Calculated properties

Formula  Symmetry  System  Method  Remark  Result
CsSc2F7  Cmmm  -  LDA  -  calculated widest band gap in the vicinity of the Fermi level 5.402 eV; calculated electronic gap between occupied and empty levels 5.402 eV
barium iron niobate (Ba2FeNbO6)  Fm-3m  N_O, 1 in every 24 substituted  CAM-B3LYP  not the ground state  calculated widest band gap in the vicinity of the Fermi level 3.991 eV; calculated electronic gap between occupied and empty levels 3.991 eV; total spin moment ms of the cell 19 μ_B; largest local spin magnetic moment μ_spin 4.198 μ_B
BaPbTi2O6  Amm2  neutral V_Ti, calculated in a cell of 30 atoms  ωB97X  doubtful  calculated widest band gap in the vicinity of the Fermi level 5.798 eV
CdHgSSe  Pm  -  HSE12s  -  calculated widest band gap in the vicinity of the Fermi level 0.927 eV; calculated electronic gap between occupied and empty levels 0.927 eV